Simulation summary

With r²SCAN, we obtain for the (100) face of Sr₈Cr₇TeO₃₂ [P1] (spin-restricted) a specific surface energy of 0.4 J/m2.
Calculations on Mg4V2O9 [P-3c1] with r2SCAN+U yield a calculated density of 3.83 g cm⁻³ and an energy above the convex hull of competing phases of 66 meV/atom.